{"compound": "trigonal Cd2MnI6", "space_group": "P-31m", "method": "rVV10", "compression modulus [GPa]": 21}